Computed values

* orthorhombic Cu4 Nd3 Sn4 (space group Immm): r2SCAN, harmonic mean force constant of Sn by r2SCAN 123 N/m